Calculated properties

formation of atomic Cu and SiH3I from CuI and SiH3 by gas-phase abstraction by r2SCAN-D4//ωB97X-D3(BJ) (remark: the same calculation in ωB97M-V missed its lab check on activation energies; the saddle lies below the separated products) -> enthalpy of activation at 298 K (doublet pathway, from separated reactants) -73.1 kJ/mol
gas-phase reaction Hf(N(CH3)2)4 → Hf(CH3NCH2)(N(CH3)2)2 + HN(CH3)2 by r2SCAN+rVV10//PBE0-D3(BJ) (remark: the same calculation in ωB97M-V missed its lab check on main-group barriers; the saddle lies below the separated products) -> ΔH‡(298 K), single step 144.4 kJ/mol
gas-phase reaction GaH2(tBu) → GaH + isobutane by CCSD(T)//ωB97M-V (remark: not checked against measurements) -> one-step activation enthalpy at 298 K 216.4 kJ/mol
gas-phase reaction Ru(EtCp)(dmpd) + H2 → Ru(dmpd)H + EtCpH, dmpd: 2,4-dimethylpentadienyl by ωB97M-V//PBE0-D3(BJ) (remark: not checked against measurements; the saddle lies below the separated products; oxidative addition wasn't searched) -> ΔH‡ (298 K), one step, relative to separated reactants 202.1 kJ/mol, apparent Gibbs free energy barrier of the single step at 298 K and 1 bar, relative to infinitely separated reactants 236 kJ/mol, apparent Gibbs free energy barrier of the single step at 500 K and 1 bar, relative to infinitely separated reactants 261 kJ/mol, apparent Gibbs free energy barrier of the single step at 700 K and 1 bar, relative to infinitely separated reactants 286 kJ/mol
the gas-phase reaction Al(iPr-amd)Cl2 → Al(CH3)Cl2 + CH3CH(CH3)NCNCH(CH3)CH3, iPr-amd: N,N'-diisopropylacetamidinate by r2SCAN-D4//PBE0-D3(BJ) (remark: the same calculation in ωB97M-V missed its lab check on main-group barriers; the saddle lies below the separated products; a bond opens before this saddle, over an unknown barrier) -> ΔH‡(298 K), single step 232.0 kJ/mol
gas-phase reaction BiPh3 + NH3 → BiPh2(NH2) + C6H6 by ωB97M-V//PBE0-D3(BJ) (remark: not checked against measurements; the barrier from the reactants' complex may be much higher) -> ΔH‡ (298 K), one step, relative to separated reactants 164.2 kJ/mol, apparent Gibbs free energy barrier of the single step at 298 K and 1 bar, relative to infinitely separated reactants 206 kJ/mol, apparent Gibbs free energy barrier of the single step at 500 K and 1 bar, relative to infinitely separated reactants 235 kJ/mol, apparent Gibbs free energy barrier of the single step at 700 K and 1 bar, relative to infinitely separated reactants 265 kJ/mol
gas-phase reaction SnH3(OH) → SnH2 + H2O by r2SCAN-D4//PBE0-D3(BJ) (remark: not checked against measurements) -> one-step activation enthalpy at 298 K 183.3 kJ/mol
gas-phase reaction ZrCl4 + H2O → ZrCl3(OH) + HCl by CCSD(T)//PBE0-D3(BJ) (remark: not checked against measurements; the barrier from the reactants' complex may be much higher) -> ΔH‡ (298 K), one step, relative to separated reactants 17.4 kJ/mol
gas-phase reaction Si(CH3)2(N(CH3)2)2 + HOSiH2OSiH2OH → Si(CH3)2(N(CH3)2)(OSiH2OSiH2OH) + HN(CH3)2, second reactant: a molecular model of a pair of neighbouring silanols; surface modeled: silica by ωB97M-V//ωB97X-D3(BJ) (remark: not checked against measurements; a proton relay through the neighboring OH wasn't searched, and can be far lower; part of the path wasn't followed, so the barrier may be higher) -> ΔH‡ (298 K, singlet path, vs. separated reactants) 19.5 kJ/mol
gas-phase reaction B(OtBu)3 + NH3 → B(NH2)(OtBu)2 + tBuOH by ωB97M(2)//PBE0-D3(BJ) (remark: not checked against measurements; the barrier from the reactants' complex may be much higher) -> ΔH‡ (298 K), one step, relative to separated reactants 116.4 kJ/mol
the gas-phase addition WOF4 + HCl → W(OH)ClF4 by r2SCAN-D4//ωB97X-D3(BJ) (remark: not checked against measurements) -> ΔH‡ (298 K, singlet path, vs. separated reactants) 58.3 kJ/mol
MoOF4 + SiH(CH3)3 → MoH(O)F3 + SiF(CH3)3 (gas-phase ligand exchange) by PW6B95-D3(BJ)//ωB97X-D3(BJ) (remark: not checked against measurements; part of the path wasn't followed, so the barrier may be higher) -> ΔH‡ (298 K, singlet path, vs. separated reactants) 50.6 kJ/mol